Computed values

crystal, space group, theory, theoretical min. direct gap [eV]
Ba3Se2Te, P-3m1, B3LYP+SOC, 2.992